* single-electron reduction [WOF(OH)2(H2O)2] → [WF(OH)4(H2O)]⁻ in aqueous solution: ωB97M-V/C-PCM//B3LYP-D4 with no outer waters and a literature proton hydration energy (remark: the same calculation in ωB97M-V/SMD missed its lab check) standard potential E° vs. SHE -1.10 V
* the aqueous half-reaction [Ti(NH3)(H2O)6]⁴⁺ + e⁻ ⇌ [Ti(NH3)(H2O)5]³⁺ + H2O: r2SCAN-D4/SMD//B3LYP-D4 with 12 explicit outer waters (remark: the method's mean absolute error on like measurements is 0.30 V) standard potential E° vs. SHE 0.50 V
* aqueous half-reaction [GeCl(OH)3] + 2 H⁺ + 2 e⁻ ⇌ [GeCl(OH)(H2O)2]: r2SCAN-D4/SMD//B3LYP-D4 with no outer waters (remark: the same calculation in ωB97M-V/SMD missed its lab check; the method's mean absolute error on like measurements is 0.26 V) standard potential E° vs. SHE -0.34 V
* the aqueous half-reaction [WO2F2(OH)2]²⁻ + H⁺ + e⁻ ⇌ [WOF2(OH)3]²⁻: r2SCAN-D4/SMD//B3LYP-D4 with 12 explicit outer waters (remark: the method's mean absolute error on like measurements is 0.30 V; a structure keeps a stray imaginary mode) standard potential E° vs. SHE -0.75 V
* aqueous one-electron couple [Ru(C10H12N2O8)(H2O)]⁻ + e⁻ ⇌ [Ru(C10H12N2O8)(H2O)]²⁻, ligand, in any protonation state: ethylenediaminetetraacetate: ωB97M-V/SMD//B3LYP-D4 with no outer waters and a literature proton hydration energy (remark: this method missed its lab check; the method's mean absolute error on like measurements is 0.49 V) standard potential E° vs. SHE -0.10 V
* the aqueous half-reaction [TeOF(OH)4]⁻ + 2 H⁺ + 2 e⁻ ⇌ [TeOF(OH)2]⁻ + 2 H2O: ωB97M-V/C-PCM//B3LYP-D4 with no outer waters (remark: the same calculation in ωB97M-V/SMD missed its lab check) standard potential E° vs. SHE 0.99 V
* single-electron reduction of neutral [Cu(C5H7O2)2(H2O)] to [Cu(C5H7O2)2]⁻ with dissociation of H2O (aq), ligand, in any protonation state: acetylacetonate: ωB97M-V/SMD//B3LYP-D4 with 12 explicit outer waters (remark: the method's mean absolute error on like measurements is 0.19 V) standard potential E° vs. SHE -0.47 V
* the aqueous half-reaction [TiOCl3(H2O)2]⁻ + H⁺ + e⁻ ⇌ [TiCl3(OH)(H2O)2]⁻: PBE0-D3(BJ)/SMD//B3LYP-D4 with no outer waters (remark: the same calculation in ωB97M-V/SMD missed its lab check; the method's mean absolute error on like measurements is 0.38 V) standard potential E° vs. SHE -0.03 V
* [TiF4(H2O)2](aq) + e⁻ ⇌ [TiF4(H2O)2]⁻(aq): PBE0-D3(BJ)/SMD//B3LYP-D4 with no outer waters and a literature proton hydration energy (remark: the same calculation in ωB97M-V/SMD missed its lab check; the method's mean absolute error on like measurements is 0.38 V) standard potential E° vs. SHE -0.66 V
* the aqueous half-reaction [As(HPO4)(OH)4]⁻ + 2 e⁻ ⇌ [AsO(PO4)(OH)]³⁻ + 2 H2O, ligand, in any protonation state: phosphate: ωB97M-V/SMD//B3LYP-D4 with no outer waters and a literature proton hydration energy (remark: this method missed its lab check; the method's mean absolute error on like measurements is 0.49 V) standard potential E° vs. SHE -0.08 V